[r2SCAN meta-GGA] rhombohedral Ca2 N1 [R-3m], (11-20) face, 8.9 Å thick film: surface formation energy = 0.94 J/m²
[DFT (PBEsol)] vacancy-ordered double perovskite Cs2WCl6, (111) face, 18.3 Å thick film (remark: doubtful: it includes the strain energy of another functional's geometry): surface formation energy = 0.08 J/m²
[DFT-LDA] rock-salt TiN [Fm-3m], (001) surface, 10.4 Å film: surface formation energy = 1.69 J/m²
[DFT-LDA] MoRu3 [P63/mmc], (0001) surface, 12.9 Å film: surface formation energy = 2.93 J/m²
[DFT (PBE)] rock-salt HfC [Fm-3m], (001) surface, 13.8 Å film (remark: doubtful: it includes the strain energy of another functional's geometry): surface formation energy = 1.74 J/m²; vs measured: HfC (phase not stated): mean surface energy 2.13 J/m² (1723 K, multiphase equilibrium)
[DFT (PBE)] trigonal S1 Se1 Zn2 [P3m1], (11-20) face, 5.9 Å thick film: surface formation energy = 0.33 J/m²
[DFT (PBEsol)] hexagonal C1 Ti1 [P6_3/mmc], (10-10) face, 12.4 Å thick film: surface formation energy = 1.99 J/m²; vs measured: C1 Ti1 (Fm-3m): mean surface energy 1.19 J/m² (polycrystal)
[DFT-LDA] orthorhombic Cd1 Sb1 [Pbca], (001) face, 12.7 Å thick film: surface formation energy = 0.41 J/m²
[AM05] monoclinic Mo1 W1 [P2_1/m], (001) face, 15.6 Å thick film (remark: doubtful: it includes the strain energy of another functional's geometry): surface formation energy = 3.47 J/m²
[PBE+D3(BJ)] monoclinic As1 Ga2 P1 [C2/m], (001) face, 20.0 Å thick film (remark: doubtful: it includes the strain energy of another functional's geometry): surface formation energy = 1.09 J/m²
[PET-MAD-S 1.6 (machine-learned potential)] orthorhombic Nb1 P1 Se1 [Immm], (100) face, 3.4 Å thick film: surface formation energy = 0.92 J/m²
[MACE-MPA-0 (machine-learned potential)] Cu2Sb-type Fe2As, (100) face, 7.3 Å thick film: surface formation energy = 1.20 J/m²
[r²SCAN+D3(BJ)-ATM] monoclinic Al1 In6 [C2/m], (001) face, 9.4 Å thick film (remark: doubtful: it includes the strain energy of another functional's geometry): surface formation energy = 0.56 J/m²
[DFT-LDA] trigonal Mg1 Se2 Zn1 [P3m1], (11-20) face, 4.1 Å thick film (remark: doubtful: it includes the strain energy of another functional's geometry): surface formation energy = 0.50 J/m²
[r2SCAN meta-GGA] Ca2Au2Pb [P4/mbm], (100) surface, 4.0 Å film (remark: doubtful: it includes the strain energy of another functional's geometry): surface formation energy = 0.84 J/m²
[PW91] trigonal As2 Ca1 Zn2 [P-3m1], (10-11) face, 6.4 Å thick film (remark: doubtful: it includes the strain energy of another functional's geometry): surface formation energy = 0.79 J/m²
[RPBE] tetragonal Bi1 In1 [P4/nmm], (100) face, 7.3 Å thick film: surface formation energy = 0.31 J/m²
[SevenNet-l3i5 (machine-learned potential)] Mg5ZnO6 [C2/m], (100) surface, 19.2 Å film: surface formation energy = 0.83 J/m²
[DFT (PBEsol)] monoclinic Ba2 La1 Nb1 O6 [C2/m], (010) face, 12.1 Å thick film: surface formation energy = 1.01 J/m²
[BLYP] rhombohedral Bi1 Li2 Nb1 O6 [R-3], (11-20) face, 5.3 Å thick film (remark: doubtful: it includes the strain energy of another functional's geometry): surface formation energy = 0.65 J/m²
[PET-OMAD-S (machine-learned potential)] tetragonal Cd [I4/mmm], (001) face, 13.0 Å thick film: surface formation energy = 0.90 J/m²; vs measured: Cd (phase not stated): mean surface energy 0.67 J/m² (573 K)
[MACE-MPA-0 (machine-learned potential)] orthorhombic S1 Se1 Sn2 [Pmn2_1], (100) face, 4.1 Å thick film: surface formation energy = 0.21 J/m²
[PET-OMAD-S (machine-learned potential)] rhombohedral As2 Cd1 Sn1 [R-3m], (11-20) face, 6.0 Å thick film: surface formation energy = 0.63 J/m²
[DFT (PBEsol)] tetragonal Au1 In2 Ni3 [I4mm], (100) face, 5.8 Å thick film: surface formation energy = 1.35 J/m²
[PET-OMAD-S (machine-learned potential)] orthorhombic As1 Ga1 In2 P2 [Imm2], (010) face, 18.4 Å thick film: surface formation energy = 0.71 J/m²
[DFT (PBEsol)] trigonal As1 Ga2 N1 [P3m1], (11-20) face, 3.6 Å thick film: surface formation energy = 0.15 J/m²
[PET-MAD-S 1.6 (machine-learned potential)] SiO2 [Pna21], (100) surface, 5.1 Å film: surface formation energy = 0.83 J/m²; vs measured: SiO2 (amorphous): mean surface energy 0.26 J/m² (296 K, total surface energy (enthalpy), heat of solution)
[DFT (PBEsol)] GeO2 [I41/amd], (001) surface, 9.1 Å film: surface formation energy = 1.89 J/m²
[MEAM (force field)] monoclinic Cu2 Pd5 [C2/m], (100) face, 10.9 Å thick film: surface formation energy = 1.34 J/m²
[optB88-vdW] tetragonal beta-Bi2O3, (001) face, 11.1 Å thick film (remark: doubtful: it includes the strain energy of another functional's geometry): surface formation energy = 0.76 J/m²
[revPBE+D3(BJ)] monoclinic Al1 In4 P3 Sb2 [Cm], (010) face, 6.4 Å thick film (remark: doubtful: it includes the strain energy of another functional's geometry): surface formation energy = 0.81 J/m²
[DFT (PBE)] orthorhombic Ni1 Pd1 Si2 [Pmn2_1], (100) face, 6.8 Å thick film (remark: doubtful: it includes the strain energy of another functional's geometry): surface formation energy = 1.54 J/m²